When a substitutional cobalt impurity at the indium site in bixbyite indium oxide [Ia$\bar{3}$] (charge +1, spin 1/2, on the In site with 6 O at a mean 2.18 Å, about S6 symmetry, nucleus: In with 6 O at 2.12 to 2.27 Å, 3.3 Å from the atom with the most spin, mean of 6 alike) is calculated with HSE06 hybrid DFT (remark: the isotropic part lacks core polarization), the principal ¹¹⁵In hyperfine value (smallest in size) is 24.8 MHz, the principal ¹¹⁵In hyperfine value (middle in size) is 25.2 MHz and the principal ¹¹⁵In hyperfine value (largest in size) is 29.5 MHz.